Relaxed structures from a DFT study of Ru at the Σ9 (221)[1-10] symmetric tilt grain boundary in fcc Rh

They can include metastable forms and reference structures, such as a clean host or a free molecule. Learned potentials proposed many of the starting structures, and made any amorphous part.

A periodic cell (Rh151Ru), relaxed in r2SCAN with the first 24 atoms held:
152
Lattice="5.3749 8.0623 0 -5.3749 8.0623 0 0 0 24.6096" pbc="T T T"
Rh 0.672 2.05 0.546
Rh -2.016 10.112 0.546
Rh 0.672 10.112 0.546
Rh 3.359 10.112 0.546
Rh -0.672 4.211 1.101
Rh 2.016 4.21 1.101
Rh -0.672 12.273 1.101
Rh 2.016 12.273 1.101
Rh -2.016 6.545 1.684
Rh 0.672 6.545 1.684
Rh 3.359 6.545 1.684
Rh 0.672 14.607 1.684
Rh -0.672 2.514 22.925
Rh -3.359 10.576 22.925
Rh -0.672 10.576 22.925
Rh 2.016 10.576 22.925
Rh -4.703 8.241 23.508
Rh -2.016 8.241 23.508
Rh 0.672 8.241 23.508
Rh 3.359 8.241 23.508
Rh -3.359 6.081 24.064
Rh -0.672 6.081 24.064
Rh 2.016 6.081 24.064
Rh -0.672 14.143 24.064
Rh -3.361 8.73 2.366
Rh -0.672 8.73 2.366
Rh 2.015 8.731 2.367
Rh 4.702 8.73 2.366
Rh 0.671 2.922 3.013
Rh -2.016 10.982 3.012
Rh 0.672 10.985 3.013
Rh 3.358 10.984 3.013
Rh -3.36 5.17 3.61
Rh -0.672 5.17 3.61
Rh 2.015 5.169 3.61
Rh -0.672 13.232 3.611
Rh -4.706 7.393 4.249
Rh -2.017 7.394 4.248
Rh 0.671 7.393 4.249
Rh 3.358 7.393 4.249
Rh -0.673 1.571 4.905
Rh -3.36 9.636 4.902
Rh -0.674 9.636 4.902
Rh 2.015 9.634 4.905
Rh -2.015 3.832 5.52
Rh 0.673 3.832 5.521
Rh -2.015 11.894 5.515
Rh 0.671 11.894 5.521
Rh -3.361 6.054 6.154
Rh -0.671 6.054 6.154
Rh 2.015 6.054 6.156
Rh -0.672 14.116 6.156
Rh -4.703 8.277 6.784
Rh -2.017 8.276 6.788
Rh 0.668 8.277 6.784
Rh 3.358 8.272 6.792
Rh -0.67 2.47 7.403
Rh -3.357 10.535 7.406
Rh -0.674 10.535 7.405
Rh 2.014 10.532 7.403
Rh -2.015 4.714 8.059
Rh 0.67 4.711 8.056
Rh -2.015 12.784 8.073
Rh 0.675 12.773 8.056
Rh -3.362 6.937 8.696
Rh -0.671 6.937 8.697
Rh 2.025 6.926 8.721
Rh -0.682 14.988 8.722
Rh 0.67 1.115 9.292
Rh -2.016 9.184 9.295
Rh 0.674 9.178 9.292
Rh 3.359 9.19 9.294
Rh -0.669 3.376 9.938
Rh 2.012 11.439 9.938
Rh 2.023 3.39 9.951
Rh -0.68 11.451 9.95
Rh -2.017 5.56 10.617
Rh 0.68 5.562 10.617
Ru 3.358 5.562 10.607
Rh 0.661 13.624 10.618
Rh -3.362 7.894 11.207
Rh -0.67 7.894 11.207
Rh 2.02 7.9 11.212
Rh 4.698 7.9 11.211
Rh 0.673 2 11.755
Rh -2.018 10.049 11.759
Rh 0.665 10.062 11.755
Rh 3.357 10.063 11.755
Rh -3.365 6.009 12.847
Rh -0.672 6.009 12.846
Rh 2.022 5.991 12.833
Rh -0.685 14.054 12.833
Rh -2.017 3.856 13.408
Rh 0.668 3.85 13.414
Rh -2.017 11.909 13.404
Rh 0.672 11.913 13.413
Rh -0.677 1.509 13.98
Rh -3.364 9.572 13.982
Rh -0.676 9.571 13.982
Rh 2.012 9.572 13.98
Rh -4.705 7.391 14.666
Rh -2.017 7.39 14.667
Rh 0.671 7.391 14.666
Rh 3.357 7.388 14.663
Rh -3.361 5.143 15.317
Rh -0.672 5.143 15.318
Rh 2.016 5.141 15.314
Rh -0.675 13.204 15.314
Rh 0.67 2.892 15.915
Rh -2.018 10.952 15.913
Rh 0.67 10.954 15.914
Rh 3.357 10.955 15.913
Rh -3.361 8.731 16.548
Rh -0.672 8.731 16.548
Rh 2.016 8.73 16.545
Rh 4.701 8.73 16.545
Rh -2.016 6.493 17.209
Rh 0.672 6.492 17.208
Rh 3.358 6.492 17.206
Rh 0.67 14.555 17.207
Rh -0.675 4.231 17.821
Rh 2.013 4.231 17.82
Rh -0.675 12.293 17.82
Rh 2.012 12.294 17.821
Rh 0.67 2.013 18.455
Rh -2.017 10.073 18.454
Rh 0.67 10.075 18.456
Rh 3.358 10.076 18.455
Rh -3.36 7.857 19.09
Rh -0.672 7.857 19.09
Rh 2.015 7.857 19.089
Rh 4.702 7.857 19.089
Rh -2.018 5.597 19.703
Rh 0.67 5.597 19.703
Rh 3.357 5.596 19.702
Rh 0.669 13.659 19.703
Rh -0.674 3.357 20.364
Rh 2.013 3.357 20.363
Rh -0.674 11.42 20.363
Rh 2.013 11.42 20.364
Rh 0.67 1.134 20.997
Rh -2.017 9.196 20.996
Rh 0.671 9.196 20.997
Rh 3.358 9.196 20.997
Rh -3.361 6.949 21.596
Rh -0.673 6.949 21.596
Rh 2.014 6.949 21.595
Rh -0.674 15.011 21.595
Rh -2.017 4.699 22.244
Rh 0.67 4.699 22.244
Rh -2.017 12.762 22.243
Rh 0.67 12.762 22.244

A slab (Rh151Ru, net moment 6.2 μB), relaxed in r2SCAN with the first 24 atoms held:
152
Lattice="5.3749 8.0623 0 -5.3749 8.0623 0 0 0 36.47" pbc="T T F"
Rh -0.674 2.498 16.539
Rh -3.361 10.56 16.539
Rh -0.673 10.56 16.539
Rh 2.014 10.56 16.539
Rh -4.705 8.234 17.149
Rh -2.017 8.234 17.149
Rh 0.67 8.234 17.149
Rh 3.358 8.234 17.149
Rh -3.361 6.07 17.683
Rh -0.674 6.07 17.683
Rh 2.014 6.069 17.683
Rh -0.673 14.132 17.683
Rh 0.67 2.067 18.78
Rh -2.017 10.13 18.78
Rh 0.67 10.13 18.78
Rh 3.358 10.13 18.78
Rh -0.674 4.225 19.342
Rh 2.014 4.225 19.342
Rh -0.673 12.287 19.342
Rh 2.014 12.287 19.342
Rh -2.017 6.571 19.915
Rh 0.67 6.571 19.915
Rh 3.358 6.571 19.915
Rh 0.67 14.633 19.915
Rh -3.365 5.971 6.501
Rh -0.677 5.971 6.501
Rh 2.01 5.971 6.501
Rh -0.677 14.033 6.501
Rh -2.021 3.79 7.076
Rh 0.666 3.79 7.076
Rh -2.021 11.852 7.076
Rh 0.666 11.852 7.076
Rh -0.677 1.584 7.683
Rh -3.365 9.647 7.683
Rh -0.677 9.647 7.683
Rh 2.01 9.647 7.683
Rh -4.706 7.411 8.237
Rh -2.019 7.411 8.237
Rh 0.669 7.411 8.237
Rh 3.356 7.411 8.237
Rh -3.36 5.15 8.934
Rh -0.673 5.15 8.934
Rh 2.014 5.15 8.934
Rh -0.673 13.212 8.934
Rh 0.671 2.882 9.569
Rh -2.016 10.944 9.569
Rh 0.671 10.944 9.569
Rh 3.359 10.944 9.569
Rh -3.36 8.699 10.166
Rh -0.673 8.699 10.166
Rh 2.014 8.699 10.166
Rh 4.702 8.699 10.166
Rh -2.017 6.474 10.823
Rh 0.67 6.474 10.823
Rh 3.357 6.474 10.823
Rh 0.67 14.536 10.823
Rh -0.675 4.231 11.431
Rh 2.013 4.231 11.431
Rh -0.675 12.294 11.431
Rh 2.013 12.294 11.431
Rh 0.669 2.007 12.082
Rh -2.018 10.069 12.082
Rh 0.669 10.069 12.082
Rh 3.357 10.069 12.082
Rh -3.361 7.854 12.704
Rh -0.674 7.854 12.704
Rh 2.014 7.854 12.704
Rh 4.701 7.854 12.704
Rh -2.018 5.595 13.331
Rh 0.67 5.595 13.331
Rh 3.357 5.595 13.331
Rh 0.67 13.658 13.331
Rh -0.675 3.348 13.989
Rh 2.012 3.348 13.989
Rh -0.675 11.41 13.989
Rh 2.012 11.41 13.989
Rh 0.669 1.122 14.62
Rh -2.018 9.184 14.62
Rh 0.669 9.184 14.62
Rh 3.356 9.184 14.62
Rh -3.362 6.948 15.224
Rh -0.675 6.948 15.224
Rh 2.013 6.948 15.224
Rh -0.675 15.01 15.224
Rh -2.019 4.691 15.861
Rh 0.669 4.691 15.861
Rh -2.019 12.753 15.861
Rh 0.669 12.753 15.861
Rh -3.363 8.754 20.606
Rh -0.675 8.755 20.609
Rh 2.013 8.754 20.606
Rh 4.7 8.754 20.609
Rh 0.668 2.945 21.25
Rh -2.018 11.008 21.251
Rh 0.668 11.008 21.251
Rh 3.356 11.007 21.25
Rh -3.363 5.189 21.849
Rh -0.675 5.189 21.848
Rh 2.014 5.189 21.848
Rh -0.674 13.251 21.842
Rh -4.708 7.411 22.482
Rh -2.019 7.412 22.48
Rh 0.669 7.412 22.48
Rh 3.357 7.41 22.482
Rh -0.674 1.592 23.143
Rh -3.359 9.659 23.135
Rh -0.674 9.655 23.144
Rh 2.011 9.659 23.135
Rh -2.018 3.854 23.765
Rh 0.672 3.853 23.765
Rh -2.016 11.919 23.767
Rh 0.669 11.919 23.767
Rh -3.359 6.069 24.384
Rh -0.674 6.071 24.388
Rh 2.01 6.069 24.384
Rh -0.674 14.14 24.406
Rh -4.716 8.285 25.046
Rh -2.021 8.293 25.041
Rh 0.671 8.293 25.041
Rh 3.366 8.285 25.045
Rh -0.674 2.479 25.645
Rh -3.365 10.53 25.645
Rh -0.674 10.537 25.649
Rh 2.017 10.53 25.645
Rh -2.019 4.702 26.301
Rh 0.675 4.701 26.301
Rh -2.007 12.776 26.303
Rh 0.662 12.775 26.303
Rh -3.377 6.945 26.9
Rh -0.672 6.945 26.901
Rh 2.033 6.944 26.899
Ru -0.672 15 26.923
Rh 0.663 1.138 27.529
Rh -2.021 9.212 27.535
Rh 0.674 9.212 27.535
Rh 3.366 9.201 27.53
Rh -0.675 3.412 28.223
Rh 2.015 3.418 28.227
Rh -0.675 11.471 28.235
Rh 2.01 11.481 28.227
Rh -2.018 5.648 28.783
Rh 0.665 5.647 28.783
Rh 3.362 5.654 28.785
Rh 0.659 13.717 28.785
Rh 4.698 7.846 29.382
Rh -3.364 7.854 29.398
Rh -0.677 7.853 29.389
Rh 2.009 7.855 29.397
Rh 0.666 1.979 29.961
Rh -2.024 10.035 29.965
Rh 0.67 10.035 29.965
Rh 3.355 10.041 29.961

A slab (Rh151Ru, net moment 5.2 μB), relaxed in r2SCAN with the first 24 atoms held:
152
Lattice="5.3749 8.0623 0 -5.3749 8.0623 0 0 0 36.47" pbc="T T F"
Rh -0.674 2.498 16.539
Rh -3.361 10.56 16.539
Rh -0.673 10.56 16.539
Rh 2.014 10.56 16.539
Rh -4.705 8.234 17.149
Rh -2.017 8.234 17.149
Rh 0.67 8.234 17.149
Rh 3.358 8.234 17.149
Rh -3.361 6.07 17.683
Rh -0.674 6.07 17.683
Rh 2.014 6.069 17.683
Rh -0.673 14.132 17.683
Rh 0.67 2.067 18.78
Rh -2.017 10.13 18.78
Rh 0.67 10.13 18.78
Rh 3.358 10.13 18.78
Rh -0.674 4.225 19.342
Rh 2.014 4.225 19.342
Rh -0.673 12.287 19.342
Rh 2.014 12.287 19.342
Rh -2.017 6.571 19.915
Rh 0.67 6.571 19.915
Rh 3.358 6.571 19.915
Rh 0.67 14.633 19.915
Rh -3.365 5.971 6.501
Rh -0.677 5.971 6.501
Rh 2.01 5.971 6.501
Rh -0.677 14.033 6.501
Rh -2.021 3.79 7.076
Rh 0.666 3.79 7.076
Rh -2.021 11.852 7.076
Rh 0.666 11.852 7.076
Rh -0.677 1.584 7.683
Rh -3.365 9.647 7.683
Rh -0.677 9.646 7.683
Rh 2.01 9.646 7.683
Rh -4.706 7.411 8.237
Rh -2.019 7.411 8.237
Rh 0.669 7.411 8.237
Rh 3.356 7.411 8.237
Rh -3.361 5.15 8.934
Rh -0.673 5.15 8.934
Rh 2.014 5.15 8.934
Rh -0.673 13.212 8.934
Rh 0.671 2.882 9.569
Rh -2.016 10.944 9.569
Rh 0.671 10.944 9.569
Rh 3.359 10.944 9.569
Rh -3.36 8.699 10.166
Rh -0.673 8.699 10.166
Rh 2.014 8.699 10.166
Rh 4.702 8.699 10.166
Rh -2.017 6.474 10.823
Rh 0.67 6.474 10.823
Rh 3.357 6.474 10.823
Rh 0.67 14.536 10.823
Rh -0.675 4.231 11.432
Rh 2.013 4.231 11.431
Rh -0.675 12.294 11.431
Rh 2.013 12.294 11.432
Rh 0.669 2.007 12.082
Rh -2.018 10.069 12.082
Rh 0.669 10.069 12.082
Rh 3.357 10.069 12.082
Rh -3.361 7.854 12.704
Rh -0.674 7.854 12.704
Rh 2.014 7.854 12.704
Rh 4.701 7.854 12.704
Rh -2.018 5.595 13.331
Rh 0.67 5.595 13.331
Rh 3.357 5.595 13.331
Rh 0.67 13.658 13.331
Rh -0.675 3.347 13.989
Rh 2.012 3.348 13.989
Rh -0.675 11.41 13.989
Rh 2.012 11.41 13.989
Rh 0.669 1.122 14.62
Rh -2.018 9.184 14.62
Rh 0.669 9.184 14.62
Rh 3.356 9.184 14.62
Rh -3.362 6.948 15.224
Rh -0.675 6.948 15.224
Rh 2.012 6.948 15.224
Rh -0.675 15.01 15.224
Rh -2.019 4.691 15.862
Rh 0.669 4.69 15.861
Rh -2.019 12.753 15.861
Rh 0.669 12.753 15.861
Rh -3.363 8.754 20.606
Rh -0.675 8.755 20.607
Rh 2.012 8.754 20.608
Rh 4.7 8.754 20.608
Rh 0.669 2.944 21.25
Rh -2.019 11.006 21.251
Rh 0.668 11.006 21.251
Rh 3.356 11.007 21.252
Rh -3.362 5.189 21.848
Rh -0.675 5.189 21.848
Rh 2.014 5.188 21.848
Rh -0.675 13.25 21.848
Rh -4.705 7.411 22.479
Rh -2.019 7.408 22.471
Rh 0.668 7.411 22.479
Rh 3.356 7.411 22.479
Rh -0.673 1.594 23.142
Rh -3.361 9.655 23.142
Rh -0.675 9.655 23.142
Rh 2.013 9.657 23.142
Rh -2.017 3.854 23.768
Rh 0.667 3.858 23.76
Rh -2.017 11.914 23.768
Rh 0.673 11.921 23.76
Rh -3.36 6.072 24.39
Rh -0.677 6.072 24.389
Rh 2.011 6.069 24.387
Rh -0.673 14.131 24.387
Rh -4.708 8.292 25.036
Rh -2.018 8.3 25.045
Rh 0.671 8.292 25.036
Rh 3.356 8.293 25.041
Rh -0.671 2.473 25.649
Rh 2.011 10.536 25.649
Rh -3.351 10.525 25.655
Rh -0.684 10.525 25.656
Rh -2.017 4.702 26.306
Rh 0.672 4.696 26.3
Rh -2.016 12.766 26.3
Rh 0.67 12.758 26.3
Rh 2.012 6.944 26.901
Rh -3.351 6.958 26.902
Rh -0.68 6.957 26.901
Rh -0.669 15.006 26.901
Rh 0.689 1.149 27.534
Rh 0.653 9.212 27.534
Rh 3.358 9.212 27.535
Ru -2.017 9.203 27.564
Rh -0.672 3.412 28.229
Rh 2.018 3.401 28.214
Rh -0.681 11.463 28.214
Rh 2.009 11.474 28.229
Rh -2.02 5.643 28.792
Rh 3.355 5.645 28.781
Rh 0.665 5.652 28.784
Rh 0.669 13.715 28.785
Rh -3.356 7.855 29.39
Rh -0.686 7.855 29.391
Rh 2.014 7.851 29.389
Rh 4.695 7.851 29.389
Rh 0.67 1.974 29.966
Rh -2.021 10.028 29.963
Rh 0.663 10.037 29.967
Rh 3.354 10.033 29.961

A slab (Rh151Ru, net moment 6.2 μB), relaxed in r2SCAN with the first 24 atoms held:
152
Lattice="5.3749 8.0623 0 -5.3749 8.0623 0 0 0 36.47" pbc="T T F"
Rh -0.674 2.498 16.539
Rh -3.361 10.56 16.539
Rh -0.673 10.56 16.539
Rh 2.014 10.56 16.539
Rh -4.705 8.234 17.149
Rh -2.017 8.234 17.149
Rh 0.67 8.234 17.149
Rh 3.358 8.234 17.149
Rh -3.361 6.07 17.683
Rh -0.674 6.07 17.683
Rh 2.014 6.069 17.683
Rh -0.673 14.132 17.683
Rh 0.67 2.067 18.78
Rh -2.017 10.13 18.78
Rh 0.67 10.13 18.78
Rh 3.358 10.13 18.78
Rh -0.674 4.225 19.342
Rh 2.014 4.225 19.342
Rh -0.673 12.287 19.342
Rh 2.014 12.287 19.342
Rh -2.017 6.571 19.915
Rh 0.67 6.571 19.915
Rh 3.358 6.571 19.915
Rh 0.67 14.633 19.915
Rh -3.365 5.971 6.501
Rh -0.677 5.971 6.501
Rh 2.01 5.971 6.501
Rh -0.677 14.033 6.501
Rh -2.021 3.79 7.076
Rh 0.666 3.79 7.076
Rh -2.021 11.852 7.076
Rh 0.666 11.852 7.076
Rh -0.677 1.584 7.683
Rh -3.365 9.647 7.683
Rh -0.677 9.647 7.683
Rh 2.01 9.647 7.683
Rh -4.706 7.411 8.237
Rh -2.019 7.411 8.237
Rh 0.669 7.411 8.237
Rh 3.356 7.411 8.237
Rh -3.361 5.15 8.934
Rh -0.673 5.15 8.934
Rh 2.014 5.15 8.934
Rh -0.673 13.212 8.934
Rh 0.671 2.882 9.569
Rh -2.016 10.944 9.569
Rh 0.671 10.944 9.569
Rh 3.359 10.944 9.569
Rh -3.36 8.699 10.166
Rh -0.673 8.699 10.166
Rh 2.014 8.699 10.166
Rh 4.702 8.699 10.166
Rh -2.017 6.474 10.823
Rh 0.67 6.474 10.823
Rh 3.357 6.474 10.823
Rh 0.67 14.536 10.823
Rh -0.675 4.231 11.431
Rh 2.013 4.231 11.431
Rh -0.675 12.294 11.431
Rh 2.013 12.294 11.431
Rh 0.669 2.007 12.082
Rh -2.018 10.069 12.082
Rh 0.669 10.069 12.082
Rh 3.357 10.069 12.082
Rh -3.361 7.854 12.704
Rh -0.674 7.854 12.704
Rh 2.014 7.854 12.704
Rh 4.701 7.854 12.704
Rh -2.018 5.595 13.331
Rh 0.67 5.595 13.331
Rh 3.357 5.595 13.331
Rh 0.67 13.658 13.331
Rh -0.675 3.347 13.989
Rh 2.012 3.347 13.989
Rh -0.675 11.41 13.989
Rh 2.012 11.41 13.989
Rh 0.669 1.122 14.62
Rh -2.019 9.184 14.62
Rh 0.669 9.184 14.62
Rh 3.356 9.184 14.62
Rh -3.362 6.948 15.224
Rh -0.675 6.948 15.224
Rh 2.013 6.948 15.224
Rh -0.675 15.01 15.224
Rh -2.019 4.691 15.861
Rh 0.669 4.691 15.861
Rh -2.019 12.753 15.861
Rh 0.669 12.753 15.861
Rh -3.362 8.754 20.607
Rh -0.675 8.752 20.606
Rh 2.012 8.755 20.607
Rh 4.7 8.754 20.607
Rh 0.669 2.945 21.251
Rh -2.018 11.006 21.252
Rh 0.668 11.006 21.252
Rh 3.356 11.008 21.251
Rh -3.362 5.188 21.848
Rh -0.674 5.19 21.849
Rh 2.013 5.188 21.848
Rh -0.675 13.251 21.849
Rh -4.706 7.411 22.479
Rh -2.018 7.414 22.48
Rh 0.668 7.414 22.48
Rh 3.356 7.411 22.479
Rh -0.674 1.593 23.141
Rh -3.361 9.656 23.142
Rh -0.674 9.655 23.142
Rh 2.013 9.656 23.142
Rh -2.017 3.856 23.766
Rh 0.671 3.856 23.765
Rh -2.018 11.918 23.767
Rh 0.67 11.917 23.767
Rh -3.358 6.075 24.382
Rh -0.675 6.073 24.389
Rh 2.009 6.075 24.382
Rh -0.674 14.132 24.389
Rh -4.705 8.292 25.041
Rh -2.017 8.296 25.042
Rh 0.667 8.295 25.042
Rh 3.355 8.292 25.041
Rh -0.673 2.475 25.647
Rh -3.365 10.535 25.644
Rh 2.018 10.535 25.645
Rh -0.673 10.547 25.665
Rh -2.018 4.702 26.302
Rh 0.672 4.702 26.302
Rh -2.01 12.757 26.309
Rh 0.665 12.757 26.309
Rh -3.365 6.936 26.902
Rh -0.672 6.944 26.908
Rh 2.02 6.937 26.903
Rh -0.673 15.008 26.902
Rh 0.673 1.149 27.536
Rh -2.013 9.219 27.539
Rh 0.667 9.219 27.539
Rh 3.357 9.211 27.536
Rh -0.675 3.412 28.227
Rh 2.02 3.412 28.224
Ru -0.675 11.457 28.21
Rh 2.004 11.475 28.224
Rh -2.024 5.647 28.788
Rh 0.671 5.647 28.788
Rh 3.37 5.624 28.788
Rh 0.651 13.685 28.787
Rh -3.363 7.859 29.393
Rh -0.677 7.852 29.4
Rh 2.009 7.859 29.394
Rh 4.698 7.851 29.39
Rh 0.668 1.975 29.965
Rh 3.353 10.037 29.964
Rh -2.003 10.06 29.959
Rh 0.649 10.06 29.96
